Calculated properties

With DFT (r2SCAN), we obtain for Rb2NaIrCl6 (space group I4/m) a calculated largest energy gap near the Fermi level of 2.124 eV and a calculated E_LUMO − E_HOMO of 2.124 eV.